First-principles data

crystal & system & functional & remark & spin population summed over all Hf atoms [electrons] & spin population summed over all N atoms [electrons] & spin population summed over all O atoms [electrons] & spin population summed over all Sc atoms [electrons] \\
\hline
ferroelectric orthorhombic HfO2 & Sc(Hf)-N(O) complex, net charge +1, electron spin 1/2, host O site with 3 bonds to Hf averaging 2.10 Å, symmetry close to C1 & PBEsol on HSE06 geometries & the electron may be partly the host's own & 0.02 & 0.71 & 0.27 & 0.01 \\